| crystal | symmetry | case | method | result |
|---|---|---|---|---|
| FeCo$_{2}$Ni$_{9}$ | No. 123 | at 4 GPa | MACE-MPA-0 (machine-learned potential) | shear modulus (Hill average) 113.1 GPa; Young's modulus (Hill average) 293.3 GPa; elastic constant C11 340.0 GPa; elastic constant C12 189.7 GPa; elastic constant C13 190.7 GPa; elastic constant C33 340.9 GPa |
| Na$_{3}$NbS$_{2}$Se$_{2}$ | No. 35 | - | PBEsol | shear modulus (Hill average) 3.43 GPa; Young's modulus (Hill average) 9.04 GPa; Poisson's ratio (Hill average) 0.319; longitudinal speed of sound in a polycrystal 2.623 km/s; transverse speed of sound in a polycrystal 1.353 km/s |